Relaxed structures from a DFT study of C on S's site next to Ti on Mo's site in MoS2 (P63/mmc); 2H polytype, at the measured lattice

They can include metastable forms, forms that only their symmetry keeps from distorting, and reference structures, such as a clean host or a free molecule. Many lattices were held, and may come from another functional. Learned potentials proposed many of the starting structures, and made any amorphous part.

A supercell with the defect (1 C, 39 Mo, 79 S and 1 Ti atoms), relaxed in r2SCAN:
120
Lattice="12.676 0 0 1.5845 -2.7444 -12.324 1.5845 13.7222 0" pbc="T T T"
S 12.671 -1.856 -10.781
S 6.293 -1.817 -10.788
S 9.477 -1.836 -10.815
S 4.757 0.903 -10.791
S 7.925 0.921 -10.803
S 11.108 0.908 -10.811
S 14.285 0.937 -10.782
S 3.179 3.679 -10.8
S 6.342 3.67 -10.815
S 9.508 3.66 -10.816
S 12.668 3.687 -10.816
S 4.746 6.413 -10.8
S 7.914 6.411 -10.815
S 11.071 6.417 -10.815
S 14.248 6.413 -10.815
S 12.652 9.138 -10.799
S 3.178 9.16 -10.788
S 6.304 9.171 -10.786
S 9.468 9.161 -10.801
C 3.216 -1.863 -9.739
Mo 11.059 -0.936 -9.263
Mo 9.525 1.828 -9.262
Mo 12.68 1.872 -9.262
Mo 4.764 4.587 -9.252
Mo 7.927 4.581 -9.26
Mo 11.079 4.589 -9.262
Mo 14.251 4.591 -9.258
Mo 9.49 7.325 -9.254
Mo 12.655 7.311 -9.254
Mo 11.063 10.064 -9.254
Ti 1.497 -0.859 -9.23
Mo 4.839 -0.851 -9.165
Mo 7.92 -0.914 -9.248
Mo 3.199 1.867 -9.235
Mo 6.349 1.859 -9.246
Mo 3.144 7.309 -9.241
Mo 6.341 7.312 -9.243
Mo 4.745 9.954 -9.159
Mo 14.235 10.024 -9.237
Mo 7.898 10.072 -9.23
S 7.939 0.93 -7.705
S 11.108 0.91 -7.714
S 1.576 0.979 -7.696
S 4.778 0.989 -7.651
S 3.171 3.696 -7.699
S 6.354 3.682 -7.694
S 9.511 3.659 -7.708
S 12.661 3.687 -7.706
S 4.746 6.403 -7.695
S 7.925 6.395 -7.696
S 11.07 6.408 -7.7
S 14.235 6.398 -7.691
S 9.49 9.148 -7.69
S 12.636 9.132 -7.699
S 4.735 11.906 -7.731
S 11.075 11.891 -7.699
S 14.202 11.873 -7.699
S 3.111 9.101 -7.647
S 6.352 9.098 -7.642
S 7.966 11.906 -7.646
S 1.585 -0.915 -4.638
S 4.751 -0.913 -4.635
S 7.924 -0.91 -4.632
S 11.091 -0.914 -4.635
S 3.17 1.832 -4.635
S 6.34 1.832 -4.631
S 9.508 1.831 -4.632
S 12.675 1.832 -4.636
S 1.585 4.572 -4.634
S 4.754 4.573 -4.633
S 7.925 4.573 -4.631
S 11.092 4.573 -4.632
S 3.169 7.316 -4.635
S 6.338 7.315 -4.634
S 9.507 7.317 -4.634
S 12.675 7.318 -4.634
S 4.752 10.066 -4.638
S 7.921 10.066 -4.634
S 11.091 10.065 -4.635
S 14.258 10.064 -4.636
Mo 1.584 0.916 -3.086
Mo 4.752 0.917 -3.079
Mo 7.924 0.917 -3.076
Mo 11.093 0.915 -3.079
Mo 3.169 3.659 -3.078
Mo 6.338 3.66 -3.077
Mo 9.509 3.659 -3.076
Mo 12.677 3.659 -3.078
Mo 1.584 6.403 -3.081
Mo 4.753 6.403 -3.079
Mo 7.922 6.404 -3.078
Mo 11.091 6.404 -3.079
Mo 3.167 9.148 -3.084
Mo 6.336 9.149 -3.083
Mo 9.506 9.149 -3.082
Mo 12.675 9.148 -3.08
Mo 4.752 11.894 -3.079
Mo 7.921 11.895 -3.08
Mo 11.092 11.895 -3.08
Mo 14.26 11.894 -3.081
S 3.164 1.828 -1.524
S 6.336 1.83 -1.524
S 9.51 1.829 -1.522
S 12.68 1.828 -1.524
S 1.584 4.574 -1.524
S 4.752 4.575 -1.524
S 7.923 4.575 -1.523
S 11.094 4.575 -1.522
S 3.168 7.32 -1.527
S 6.337 7.32 -1.527
S 9.507 7.32 -1.526
S 12.676 7.318 -1.526
S 1.584 10.063 -1.528
S 4.751 10.063 -1.528
S 7.92 10.064 -1.528
S 11.09 10.064 -1.527
S 3.167 12.813 -1.525
S 6.335 12.809 -1.525
S 9.507 12.808 -1.524
S 12.676 12.808 -1.525
